Crystal & System & Method & Widest F–W–N angle [deg] \\
\hline
gaseous WF5(NEtMe) & name: (ethylmethylamido)pentafluorotungsten & ωB97X-D3(BJ) & 179 \\